Computed values

InAlAsSb [P3m1], -2% [112̄0] uniaxial strain | MACE-MPA-0 (machine-learned potential) | strain-induced change in total energy: 1.890 meV atom⁻¹ | uniaxial stress (tension positive): -1.029 GPa
ordered Ga₀.₂Al₀.₈P [R3m], +3% biaxial strain parallel to (0001) | PET-OMat-S (machine-learned potential) | average volume per atom: 21.8 Å³ per atom
Sn₄ZrGe₃ [P3m1] | GFN1-xTB (tight binding) (remark: without LO-TO splitting) | maximum zone-center phonon frequency (no LO-TO splitting): 350 1/cm
Sr₃HfZr₂O₉ [P4/mmm], +1% [001] uniaxial strain | GGA-PBEsol | strain-induced change in total energy: 1.254 meV atom⁻¹ | uniaxial stress (tension positive): 3.096 GPa
MnNiP₂S₆ [C2] | HSE | total magnetic moment per atom: 0.30 μ_B/atom
TiSiC2 [R3m] | r2SCAN+D3(BJ)-ATM | average volume per atom: 11.6 Å³ per atom
SrZrN2 [R-3m] | HSE06@PBE | theoretical bandgap: 1.30 eV
Ta3VN4O4 [Cm], on the lattice of Ta3NbN4O4 | r²SCAN | conduction-band effective mass: 1.13 mₑ
rock salt PbTe | MS2 | theoretical smallest valence-to-conduction band gap at the same k-point: 0.718 eV; vs expt.: smallest direct gap = 0.32 eV (rocksalt, 300 K, direct)
Cr₂FeCoO₆ [R3], -0.5% biaxial strain parallel to (112̄0) | GGA-PBEsol | max. atomic spin moment m_s: 3.387 μB | strain-induced change in total energy: 0.415 meV atom⁻¹ | mean in-plane stress σ_∥ (positive = tensile): -1.403 GPa
Sr₂ZrTiO₆ [Pmm2] | rigid-ion Morse (force field) (remark: doubtful) | average volume per atom: 13.3 Å³ per atom
Tl₂Ga₂SeTe₃ [Fmm2] | GGA-PBEsol | cell length a: 6.670 Å | cell length b: 11.63 Å | unit cell dimension c: 11.77 Å | D_calc: 7.346 g/cm3 | mean nearest-neighbour (NN) spacing: 2.747 Å